- Cs2AmNb2O7 [Cmcm, #63]: DFT-r2SCAN nearest neighbours (Nb–O) 1.84 Å, nearest neighbours (Am–O) 2.48 Å, nearest neighbours (Cs–O) 2.86 Å
- CeCoOSe2 [C2/m]: DFT-r2SCAN nearest neighbours (Co–O) 2.02 Å, nearest neighbours (Ce–O) 2.29 Å, nearest neighbours (Co–Se) 2.43 Å
- Zr2Mn4Ga3C3 [C2/c, #15]: DFT-r2SCAN nearest neighbours (Mn–C) 1.97 Å, nearest neighbours (Zr–C) 2.27 Å, nearest neighbours (Ga–Ga) 2.61 Å
- La8In2Ga [Immm, #71]: DFT-r2SCAN nearest neighbours (La–Ga) 3.11 Å, nearest neighbours (La–La) 3.31 Å, nearest neighbours (La–In) 3.37 Å
- LaAgSn [P-6m2, #187]: DFT-r2SCAN nearest neighbours (Ag–Sn) 2.78 Å, nearest neighbours (La–Ag) 3.35 Å, nearest neighbours (La–Sn) 3.40 Å
- PaVSiO6 [P312, #149]: DFT-r2SCAN nearest neighbours (Si–O) 1.79 Å, nearest neighbours (V–O) 1.98 Å, nearest neighbours (Pa–O) 2.21 Å
- Sr4AuN [I41/a]: DFT-r2SCAN nearest neighbours (Sr–N) 2.42 Å, nearest neighbours (Sr–Au) 3.31 Å
- CoReF6 [R-3]: r2SCAN+U nearest neighbours (Re–F) 1.96 Å, nearest neighbours (Co–F) 2.03 Å
- Rh3ZnGa2 [P-3m1, #164]: DFT-r2SCAN nearest neighbours (Rh–Ga) 2.56 Å, nearest neighbours (Rh–Zn) 2.59 Å
- Mn3FeCr2(PO4)6 [P1, #1]: r2SCAN+U nearest neighbours (P–O) 1.49 Å, nearest neighbours (Mn–O) 1.86 Å, nearest neighbours (Fe–O) 1.87 Å, nearest neighbours (Cr–O) 1.98 Å
- Ti3NiO [Cmcm, #63]: DFT-r2SCAN nearest neighbours (Ti–O) 2.10 Å, nearest neighbours (Ti–Ni) 2.48 Å
- AlPNCl5 [P-1, #2]: r2SCAN+rVV10 nearest neighbours (P–N) 1.54 Å, nearest neighbours (Al–N) 1.88 Å, nearest neighbours (P–Cl) 1.98 Å, nearest neighbours (Al–Cl) 2.11 Å
- Sr2NiRuIn4 [Amm2]: DFT-r2SCAN nearest neighbours (Ni–In) 2.71 Å, nearest neighbours (Ru–In) 2.77 Å, nearest neighbours (Sr–Ni) 3.06 Å, nearest neighbours (Sr–Ru) 3.08 Å
- Rb2CaCoCl6 [R-3m, #166]: r2SCAN+U+rVV10 nearest neighbours (Co–Cl) 2.44 Å, nearest neighbours (Ca–Cl) 2.67 Å, nearest neighbours (Rb–Cl) 3.60 Å
- Sr3LaAl3TaO12 [Amm2, #38]: DFT-r2SCAN nearest neighbours (Al–O) 1.89 Å, nearest neighbours (Ta–O) 1.94 Å, nearest neighbours (La–O) 2.53 Å, nearest neighbours (Sr–O) 2.60 Å
- Nb3CrB7 [Cmcm, #63]: DFT-r2SCAN nearest neighbours (B–B) 1.71 Å, nearest neighbours (Cr–B) 2.16 Å, nearest neighbours (Nb–B) 2.38 Å
- YPd3As2 [P-3m1, #164]: DFT-r2SCAN nearest neighbours (Pd–As) 2.50 Å, nearest neighbours (Pd–Pd) 2.76 Å, nearest neighbours (Y–As) 3.01 Å
- CsMn2PdBr8 [P-1, #2]: r2SCAN+U+rVV10 nearest neighbours (Mn–Br) 2.44 Å, nearest neighbours (Pd–Br) 2.49 Å, nearest neighbours (Cs–Br) 3.73 Å
- TaNb4Mo3 [P4/mmm, #123]: DFT-r2SCAN nearest neighbours (Nb–Mo) 2.76 Å, nearest neighbours (Ta–Nb) 2.87 Å
- C18H12CuN2O2 [P21/c]: r2SCAN+rVV10 nearest neighbours (H–C) 1.08 Å, nearest neighbours (C–O) 1.31 Å, nearest neighbours (N–C) 1.32 Å, nearest neighbours (C–C) 1.38 Å, nearest neighbours (Cu–O) 1.94 Å
- KAlSe2 [C2/c, #15]: r2SCAN+rVV10 nearest neighbours (Al–Se) 2.39 Å, nearest neighbours (K–Se) 3.32 Å
- PdAg2Zn [P4/mmm, #123]: DFT-r2SCAN nearest neighbours (Ag–Ag) 2.76 Å, nearest neighbours (Pd–Zn) 2.76 Å
- TlPuCl5 [C2/c, #15]: r2SCAN+rVV10 nearest neighbours (Pu–Cl) 2.53 Å, nearest neighbours (Tl–Cl) 3.16 Å
- Fr4HgAs2 [R-3m, #166]: r2SCAN+rVV10 nearest neighbours (Hg–As) 2.49 Å, nearest neighbours (Fr–As) 3.61 Å